{"formula": "the aqueous equilibrium [Ga(H2O)6]³⁺ + C8H4O4²⁻ ⇌ [Ga(C8H4O4)(H2O)4]⁺ + 2 H2O", "case": "ligand, in any protonation state: phthalate", "xc": "PBE0-D3(BJ)/SMD//B3LYP-D4 with no outer waters", "remark": "the same calculation in ωB97M-V/SMD missed its lab check; the method's mean absolute error on like measurements is 10.0 log units", "log10 of the binding constant at 25 °C": 21.4}
{"formula": "P21/c HfO2 co-doped with 6.25% Al on the cation sublattice and 3.12% H on the anion sublattice", "case": "stress-free, one quasi-random Hf30Al2O62H2 cell", "xc": "r2SCAN+rVV10", "remark": "not checked against measurements", "mean optical permittivity": 4.52}
{"formula": "an O vacancy near the interface of amorphous La2O3 on amorphous HfO2", "case": "0.4 Å into the amorphous HfO2 from interface 2, at a site bonded to 3 Hf + 1 La", "xc": "HISS", "remark": "one site in one model; a metastable level in HSE06; not converged with the cell's size; the same calculation in HSE06 missed its lab check", "transition level above valence band of amorphous La2O3 (+1/0) [eV]": 4.09}
{"formula": "beta-silicon nitride", "case": "substitutional Ag impurity at the Si site (Ag_Si), charge 0, spin 3/2, about Cs symmetry, nucleus: Si with 4 N at 1.72 to 1.73 Å, 1.73 Å from the atom with the most spin, the lower in axial coupling's size of 2 such", "xc": "DD-PBE0 on HSE06 geometries", "net spin on the atom (in its Voronoi cell) [electrons]": 0.003}
{"formula": "cubic Y2O3", "sg": "Ia-3", "case": "F on O's site next to Si on Y's site, charge -1, C1 symmetry", "xc": "RPBE at r2SCAN's lattice", "mean distance from Si to 2 O neighbours (for the defect's Si) [Å]": 1.729, "mean distance from F to 2 Y neighbours (for the defect's F) [Å]": 2.204}
{"formula": "V-substituted 2H-WSe2 (P63/mmc, 4.17% of W replaced, N_V = 6.7×10²⁰ cm⁻³)", "case": "bulk layered crystal, periodic array of neutral dopants, at the undoped r2SCAN+rVV10 lattice, no spin-orbit coupling", "xc": "LAK on r2SCAN+rVV10 geometries", "remark": "the same calculation in HSE06 missed its lab check", "calculated change in the band gap (undoped host with as many holes in jellium) [eV]": 0.001}
{"formula": "adsorbed SiH2I2 → adsorbed SiHI2 + adsorbed H on Ni/Si-terminated NiSi(111) bearing 0.6 iPr-dad ligands per nm²", "case": "1.54 nm² cell, iPr-dad: 1,4-diisopropyl-1,4-diazabutadiene", "xc": "RPBE//rev-vdW-DF2", "remark": "not checked against measurements; an adsorbed state may be short-lived", "reaction energy (each species adsorbed separately) [eV]": -0.41}
{"formula": "In-Ga-Zn oxide (amorphous, 5:1:3 metal atomic ratio)", "case": "O atom (neighbours Ga at 1.82 Å (which has 3 O), Ga at 1.83 Å (4 O), Zn at 2.08 Å (5 O); 3.19 Å from the defect) at an O vacancy holding one H (charge 0; as H on metal; the missing O was bonded to 1 Ga and 2 Zn; nearest metals Zn at 1.6 Å, Zn at 2.0 Å, Ga at 2.3 Å, In at 3.1 Å and Ga at 3.4 Å)", "xc": "HSE06 on r2SCAN geometries", "remark": "a learned potential made the glass; it may ionize in a larger cell; this form is never the stable one in HSE06", "net s spin on the atom (in its PAW sphere) [electrons]": 0.007, "net p spin on the atom (in its PAW sphere) [electrons]": 0.040}
{"formula": "TiF4 adsorbed on bare cubic TaN(100), distorted", "case": "coverage 0.65 per nm², intact", "xc": "r2SCAN+rVV10", "remark": "this method missed its lab check; the thin slab distorts; the surface is metastable, as it has a lower form", "adsorption energy (negative if bound) [eV]": -4.06}
{"formula": "amorphous Ga2O3", "case": "Ga atom (bonded to 5 O; 2.94 Å from the defect) at an O vacancy with one H 2.3 Å away (charge -1; as H on metal; the missing O was bonded to 3 Ga; the metals nearest to the vacant site are Ga at 1.0 Å, Ga at 1.7 Å, Ga at 3.0 Å, Ga at 3.5 Å and Ga at 3.6 Å)", "xc": "r²SCAN", "remark": "such values missed their lab check; a learned potential made the glass; metals trap two of the electrons; includes a lasting rearrangement of the glass", "quadrupole coupling C_Q of ⁷¹Ga [MHz]": -8.3, "field-gradient asymmetry η": 0.63}
{"formula": "FeCl2 bulk phase", "sg": "C2/m", "case": "etch reaction FeCl2(s) + 2 HI(g) → FeI2(g) + 2 HCl(g)", "xc": "RPBE//r2SCAN+rVV10", "remark": "only r2SCAN+rVV10 has a lab check's verdict", "overall reaction energy per atom removed [eV]": 0.46}
{"formula": "Ag at the Σ9 (114)[1-10] symmetric tilt grain boundary in fcc Rh", "case": "0.82 solute atoms per nm²", "xc": "PBEsol", "remark": "the same calculation in r2SCAN missed its lab check", "segregation energy from its most stable site in bulk Rh (negative if bound) (most stable site) [eV]": -0.75}
{"formula": "amorphous oxide of Ga and Zn in the atomic ratio 1:1", "case": "O atom (bonded to 1 Ga and 2 Zn; 3.77 Å from the defect) at interstitial H (charge -1; as H on metal; nearest metals Zn at 1.6 Å, Zn at 2.0 Å, Zn at 3.2 Å, Ga at 3.2 Å and Zn at 3.5 Å)", "xc": "HSE06 on r2SCAN geometries", "remark": "such values missed their lab check; a learned potential made the glass; usually not the lowest form at this charge", "quadrupole coupling C_Q of ¹⁷O [MHz]": 4.34}
{"formula": "Cl adsorbed on clean Au(111), coverage 1.1 nm⁻²", "case": "0.87 nm² cell", "xc": "RPBE//r2SCAN+rVV10", "remark": "r2SCAN+rVV10 missed its lab check on level shifts", "work function [eV]": 5.17, "change in work function from the unmodified surface [eV]": 0.17}
{"formula": "c-boron nitride", "case": "substitutional Mn impurity at the B site (Mn_B), charge +2, spin 1, about Td symmetry, nucleus: B with 4 N at 1.56 to 1.58 Å, 4.44 Å from the atom with the most spin, mean of 12 alike", "xc": "DD-PBE0 on HSE06 geometries", "isotropic ¹¹B hyperfine coupling a [MHz]": 0.06, "axial ¹¹B hyperfine coupling b (A∥ = a + 2b) [MHz]": 0.29, "quadrupole coupling eQVzz/h of ¹¹B [MHz]": 0.32, "net spin on the atom (in its Voronoi cell) [electrons]": 0.000}
{"formula": "amorphous In-Ga oxide (In:Ga = 1:2)", "case": "O atom (bonded to 2 In and 1 Ga; to 2 In and 2 Ga without the defect; 2.19 Å from the defect) at an O vacancy (charge +2; the missing O was bonded to 1 In and 2 Ga; nearest metals Ga at 2.0 Å, Ga at 2.1 Å, In at 2.2 Å, Ga at 3.3 Å and Ga at 3.5 Å)", "xc": "HSE06 on r2SCAN geometries", "remark": "such values missed their lab check; a learned potential made the glass", "quadrupole coupling C_Q of ¹⁷O [MHz]": 5.67}